{"formula": "antiparallel bilayer of GaSe-type GaTe with its upper layer shifted 1/6 of the cell's long diagonal from AbbA AccA stacking", "case": "sites lettered from the bottom, anions in capitals, AbbA BaaB is at 1/3", "xc": "r²SCAN+rVV10", "remark": "not checked against measurements", "energy relative to AbbA BaaB stacking [meV per unit cell]": 51.80, "interlayer spacing between the facing atomic planes [Å]": 3.995}
{"formula": "bilayer of GaSe-type GaInTe2 (Te-Ga-In-Te from the bottom) with its upper layer shifted 5/12 of the cell's long diagonal from AbbA AccA stacking", "case": "sites lettered from the bottom, anions in capitals, AbbA BaaB is at 1/3", "xc": "r²SCAN+rVV10", "remark": "not checked against measurements", "energy relative to AbbA BaaB stacking [meV per unit cell]": 10.75, "interlayer spacing between the facing atomic planes [Å]": 3.562, "electrostatic potential step (vacuum above minus below) [mV]": -232.6}
{"formula": "a bilayer of GaSe-type Ga2SeTe (Te-Ga-Ga-Se from the bottom) on GaSe-type Ga2SeTe (Se-Ga-Ga-Te from the bottom) in AbbA CbbC stacking", "case": "sites lettered from the bottom, anions in capitals", "xc": "HSE06-D3(BJ) on r²SCAN+rVV10 geometries", "remark": "not checked against measurements; sensitive to the layer spacing, which this method didn't relax", "energy relative to AbbA BaaB stacking [meV per unit cell]": 9.24}
{"formula": "antiparallel bilayer of GaSe-type AlSe with its upper layer shifted 7/12 of the cell's long diagonal from AbbA AccA stacking", "case": "sites lettered from the bottom, anions in capitals, AbbA BaaB is at 1/3", "xc": "r²SCAN+rVV10", "remark": "not checked against measurements", "energy relative to AbbA BaaB stacking [meV per unit cell]": 9.17, "interlayer spacing between the facing atomic planes [Å]": 3.423}